{"formula": "amorphous In-Ga-Zn oxide (In:Ga:Zn = 2:1:3)", "case": "O atom (neighbours Ga at 1.93 Å (which has 5 O), Zn at 1.96 Å (4 O), Zn at 2.07 Å (5 O), In at 2.30 Å (6 O)), defect-free, quenched sample 5, 1 eV broadening, energy scale calibrated to ZnO's measured peak", "xc": "LAK with a full core hole on r²SCAN geometries", "remark": "such values missed their lab check; a learned potential made the glass", "O K-edge onset energy (σ = 0.25 Mb) [eV]": 532.02, "centre of gravity of the oxygen K-edge X-ray absorption spectrum over 528–548 eV [eV]": 538.65, "X-ray absorption peak energy E_p (O K edge, 1st of 4 peaks) [eV]": 534.3, "E_peak (O K-edge XAS, 2nd of 4 peaks) [eV]": 537.4, "O K-edge XANES peak position (peak 3 of 4) [eV]": 539.8, "energy position of peak 4 of 4 in the O K-edge X-ray absorption near-edge structure [eV]": 543.4}
{"formula": "RuCp2 adsorbed on bare α-Al2O3(1-102)", "case": "molecularly adsorbed at 0.82 per nm²", "xc": "rev-vdW-DF2//r²SCAN+rVV10", "remark": "not checked against measurements", "E_ads (negative for stable adsorption) [eV]": -0.64}
{"formula": "amorphous In-Ga-Zn-O (In:Ga:Zn = 5:1:6)", "case": "In atom (neighbours O at 2.06, 2.15, 2.18 and 2.32 Å; H at 1.81 Å; nearest metal Zn at 3.10 Å; 1.81 Å from the defect) at an O vacancy with one H 2.5 Å away (charge -1; as H on metal; the missing O was bonded to 3 In; the metals nearest to the vacant site are In at 1.9 Å, In at 2.2 Å, In at 2.4 Å, In at 2.5 Å and Ga at 3.6 Å)", "xc": "HSE06 on r²SCAN geometries", "remark": "such values missed their lab check, which had only other elements; a learned potential made the glass; it may ionize in a larger cell; metals trap two of the electrons, and in HSE06 such forms are almost never as stable as charge +1; includes a lasting rearrangement of the glass", "¹¹⁵In quadrupole coupling C_Q (eQV_zz/h) [MHz]": -199, "EFG asymmetry parameter η": 0.86}
{"formula": "hydroxylated wurtzite ZnO(0001) surface with 5.6 OH per nm² in bridge sites", "case": "Cl atom (bonded to B) of intact adsorbed BCl3, adsorbed at a surface density of 0.92 × 10¹⁴ per cm²", "xc": "PBEsol ΔSCF on r²SCAN+rVV10 geometries", "remark": "its lab check passed, but had no case like this; the slab has an unscreened polarization field; the slab's own field lowers the top's lines by roughly 0.2 eV against the substrate's; at best metastable, as a reacted form is lower; a bond of the surface opens", "E_B(Cl 2p3/2) (adsorbate-free surface E_vac = 0, calibrated to one experimental line) [eV]": 202.14}
{"formula": "AlN (aluminium nitride)", "case": "complex of substitutional hafnium on the aluminum site and substitutional yttrium on the aluminum site, charge 0, spin 1/2, about C1 symmetry, nucleus: N with 3 Al at 1.87 to 1.89 Å and 1 Hf at 2.10 Å, 2.1 Å from the atom with the most spin", "xc": "HSE06", "principal component of A(¹⁴N) with the smallest absolute value [MHz]": 9.72, "¹⁴N HFC principal value A_ii (second largest in magnitude) [MHz]": 9.82, "A(¹⁴N) principal value (largest in magnitude) [MHz]": 14.6, "core spin-polarisation contribution to the ¹⁴N Fermi contact term [MHz]": -1.22}
{"formula": "Ge (germanium)", "case": "complex of a substitutional carbon impurity and a substitutional nitrogen impurity, at the measured lattice, charge -3, C1 symmetry, local vibrational mode: the 2nd highest of 5, an asymmetric Ge-C-Ge stretch", "xc": "r2SCAN", "fraction of the mode's kinetic energy localized on the defect's C atom": 0.87, "fraction of the mode's kinetic energy localized on the defect's N atom": 0.07, "mode KE fraction on one Ge (2.05 Å from defect C)": 0.04, "angle between ⟨111⟩ and the displacement of the defect C atom [degrees]": 18}
{"formula": "Ga diffusion along the coincidence interface of Cu(111) with N-terminated WC-type TaN(0001)", "case": "matched at 4:3 surface cells, rotated by 30°, TaN strained by -0.6% and -0.6%", "xc": "RPBE", "remark": "the same calculation in r2SCAN missed its lab check; an idealized interface", "substitutional gallium energy relative to the most stable gallium state there [eV]": 0.00, "energy difference between the substitutional Ga–vacancy pair on Cu sites and the most stable state of Ga there [eV]": 0.13}
{"formula": "titanium replacing one host atom in the outermost plane of the ruthenium (10-11) surface", "xc": "BEEF-vdW on rescaled rev-vdW-DF2 geometries", "remark": "the same calculation in rev-vdW-DF2 missed its lab check on pure metals", "formation energy of substitutional Ti on the Ru site (referenced to the elemental solids) [eV]": -1.36, "segregation energy E_seg with respect to the same type of site at a depth of 4.4 Å (negative if this site is favoured) [eV]": -0.27}